DFT results

BiInSe$_2$Te in R3m was studied in PBEsol+D3, where its ΔE$_f$ equals -0.4 eV per atom. Within PW91, Ta$_2$Nb$_5$C$_7$ (tantalum niobium carbide) in C2/m (C2/m site ordering, fraction of unlike pairs = 38%) (remark: doubtful: it includes the strain energy of another functional's geometry) is found to have a ΔE$_f$ of -0.6 eV per atom. GaGeN$_2$ in P6$_3$/mmc was studied in revPBE (remark: doubtful: it includes the strain energy of another functional's geometry), where its ΔE$_f$ equals 0.6 eV per atom. NaMnH$_3$ (sodium manganese hydride) in Pm$\bar{3}$m was studied in PBEsol (remark: not the ground state), where its ΔE$_f$ equals 0.1 eV per atom. Within PBE, SrZnS$_2$ (strontium zinc sulfide) in R$\bar{3}$m is found to have a ΔE$_f$ of -1.2 eV per atom. Rh$_6$PbGe (rhodium lead germanide) in P$\bar{6}$m2 was studied in PBE, where its ΔE$_f$ equals 0.0 eV per atom. Within PET-OMat-S (machine-learned potential), Cs$_4$ZrGeCl$_{12}$ in R$\bar{3}$m is found to have a ΔE$_f$ of -1.9 eV per atom. cubic RbPbI3 in Pm-3m was studied in PBEsol, where its ΔE$_f$ equals -1.1 eV per atom.